| Crystal | Space group | Method | Density of states N(E) averaged over approximately E_F ± 0.4 eV [states/eV per atom] |
|---|---|---|---|
| AgGaTe2 | R3m | mBEEF | 0.236 |